Computed values

1. Ti3ON (C2/m), double counting: following, bands: pbesol, kelvin: 600: PBEsol+DMFT at 600 K, paramagnetic paramagnet's gap by DMFT 0.0 eV, mass enhancement by DMFT 1.23, electronic heat capacity coefficient γ by DMFT, per formula unit 9.7 mJ/(mol K²), lasting local moment by DMFT 0.14 μB, instantaneous local moment by DMFT 1.554 μB
2. orthorhombic BaGe2, temperature: 300, doping: 20: r2SCAN with spin-orbit coupling conductivity mass with 10²⁰ electrons per cm³ at 300 K 0.71 mₑ, peak power factor with electrons at 300 K for 10 fs 13.5 μW/(cm K²), peak power factor with electrons at 300 K for 10 fs along the best axis 23.0 μW/(cm K²), conductivity mass with 10²⁰ holes per cm³ at 300 K 0.68 mₑ, peak power factor with holes at 300 K for 10 fs 5.4 μW/(cm K²), peak power factor with holes at 300 K for 10 fs along the best axis 9.3 μW/(cm K²)